Simulation summary

An In atom (with a share of the trapped electrons; neighbours O at 2.29, 2.41 and 2.50 Å; nearest metal Zn at 3.04 Å; 2.51 Å from the defect) at interstitial H (charge -1; as a hydroxyl; nearest metals In at 2.5 Å, In at 2.7 Å, Zn at 2.8 Å, In at 2.8 Å and In at 3.1 Å) in amorphous InGaZnO4 with a low mass density of 5.24 g cm⁻³ was studied in HSE06 on r²SCAN geometries (remark: such values missed their lab check, which had only other elements; a learned potential made the glass; metals trap two of the electrons, and in HSE06 such forms are almost never as stable as charge +1; includes a lasting rearrangement of the glass), where its ¹¹⁵In quadrupolar coupling constant C_Q equals -190 MHz and its quadrupolar asymmetry equals 0.50.